DFT results

PET-OMat-S (machine-learned potential) predicts that CoNiCu6 (space group R3m) has a ΔEf of 0.02 eV/atom.

DFT-HSE06 predicts that the (11-20) surface of O3PtSr (space group No. 148) (5.5-Å-thick slab) has an EA of 4.39 eV.

DFT-r2SCAN gives AgSc2 (space group No. 12) a density of states N(E) averaged over approximately EF ± 0.4 eV of 1.381 states/eV per atom.

rev-vdW-DF2 predicts that a 2D sheet of BrCoFeP (space group No. 25) (number of layers: 3) has a density of states N(E) averaged over approximately EF ± 0.2 eV of 0.697 states/eV per atom.

optB88-vdW predicts that Bi-site Sb (11-fold site) in a sheet of BiCu (substituted fraction x = 1/16) (remark: doubtful: it includes the strain energy of another functional's geometry) has a ΔE_sub of 0.06 eV.

DFT-r2SCAN predicts that the (101) surface of Ti5Rh4Pd (space group P4/mmm) (11.5 Å film) has a WF of 3.83 eV.

PBEsol+DMFT gives CuCrO2 (space group Cmcm) a maximum long-time d-shell magnetic moment in the paramagnetic phase of 2.889 μB and a largest instantaneous d-electron local moment of 3.040 μB.

SevenNet-0 (machine-learned potential) predicts that Ag3GaLa2O6 (space group No. 12) has a Γ-point frequency of the computational cell's topmost phonon branch of 582.4 cm⁻¹.

rev-vdW-DF2 predicts that the (100) surface of Se5Te (space group No. 5) (21.1-Å-thick slab) has an EA of 5.18 eV.

DFT-r2SCAN predicts that the (010) surface of Au3Sb2 (space group No. 72) (11.3-Å-thick slab) has a density of states N(E) averaged over approximately EF ± 0.2 eV of 0.420 states/eV per atom.

r2SCAN+SOC gives a neutral In-on-La antisite in In10La2Ni (space group No. 139) (26 atoms per supercell) (remark: doubtful) a density of states N(E) averaged over approximately EF ± 0.4 eV of 0.321 states/eV per atom.

r2SCAN+SOC predicts that the (100) surface of calcium hafnium sulfide (space group No. 62) (7.0-Å-thick slab) (remark: doubtful: it includes the strain energy of another functional's geometry) has a surface energy of 0.70 J/m^2.